{"compound": "hydroxylated (-111) face of monoclinic-phase HfO2 with singly coordinated OH at 2.3 nm⁻² and bridging OH at 2.3 nm⁻²", "system": "band of the antisymmetric Mo-O stretch of O bonded to Hf and Mo (2 modes per cell) at the reacting site before the step O-MoO2Cl* + H2O → O-MoO2(OH)* + HCl (earlier: MoO2Cl2 binds at O-H and loses Cl as HCl), A_cell = 1.3 nm²", "method": "PBEsol", "average length of the stretching bonds [Å]": 1.777}
{"compound": "low-cristobalite SiO2(101) (single-silanol coverage: 4.9 nm⁻²)", "system": "band of the Si-O stretch of OH bonded to Hf and Si (one mode per cell) at the reacting site before the step O-HfCl3* + H2 → O-HfHCl2* + HCl (earlier: HfCl4 binds at O-H and loses Cl as HCl), A_cell = 1.6 nm²", "method": "rev-vdW-DF2", "average length of the stretching bonds [Å]": 1.688}
{"compound": "clean Mo(110) surface", "system": "band of the C-H stretch of CH3 bonded to C (the lower in wavenumber of 2 such; one mode per cell) at the reacting site before the step Et* + H* → C2H6 (earlier: C2H6 dissociates at a bond to H), A_cell = 1.1 nm²", "method": "rev-vdW-DF2", "average length of the stretching bonds [Å]": 1.163}
{"compound": "NH2/NH-terminated β-Si3N4(0001) (6.0 NH2 nm⁻², 6.0 NH nm⁻²)", "system": "band of the C-C stretch of CH bonded to two C and Ru (mixed with the skeletal bend at CH bonded to two C and Ru; C-C stretch of CH2 bonded to two C; the lower in wavenumber of 2 such; one mode per cell) at the reacting site after the step Ru(chd)(CO)3 → Ru(chd)(CO)2* + CO (chd = 1,3-cyclohexadiene), A_cell = 1.5 nm²", "method": "r2SCAN+rVV10", "remark": "the product may have lower forms", "average length of the stretching bonds [Å]": 1.427, "longitudinal Cartesian force constant between the bonded atoms [eV/Å²]": 28.9, "relative weight of the specified vibration in the band [%]": 33}